Simulation summary

molybdenum diselenide, 2D slab, -1.2% in-plane uniaxial strain perpendicular to the shortest lattice vector / PW91 / electron effective mass 0.57 m_e
zinc-blende hafnium carbide (space group F-43m), -1.2% uniaxial strain parallel to [111] / SevenNet-l3i5+D3(BJ) (machine-learned potential) / lowest optical phonon at the zone centre (negative if imaginary) 484.1 cm⁻¹
Ti2CN (space group P4/mmm) / WC / density of states within about 0.2 eV of the Fermi level 0.319 states/eV per atom / mean Fermi velocity 5.932 10⁵ m/s
CaMnSO2 (space group P4/mmm) / PET-OMat-S (machine-learned potential) / elastic Debye temperature 469.6 K